amorphous Al2O3 with 7.2 OH per nm², (cyclopentadienyl)indium adsorbed on a full inhibitor layer of (dimethylamino)trimethylsilane (bound by SiMe3(NMe2) + H* → SiC3H9* + C2H7N; 2.7 per nm²), less one molecule per cell,, 1.11 nm² cell
functional: r2SCAN+rVV10
remark: one patch of a glass that a learned potential made; the slab has a lower form
minimum interatomic distance between In of the adsorbed molecule and O of the substrate surface: 3.12 angstrom
height of the precursor In atom above the topmost heavy atom of the undisturbed layer: -2.4 angstrom
net Bader charge of the adsorbed molecule: 0.09 e